DFT results

At the LDA+U level, ZnAl2Se3S in Cm shows an enthalpy of mixing ΔH_mix from the P4̄2m end members ZnAl₂Se₄ and ZnAl₂S₄ of 5.582 meV per atom.

According to WC, ZnAl2Se2S2 in P2 (remark: doubtful: it includes the strain energy of another functional's geometry) has an enthalpy of mixing ΔH_mix from the P4̄2m end members ZnAl₂Se₄ and ZnAl₂S₄ of 5.268 meV per atom.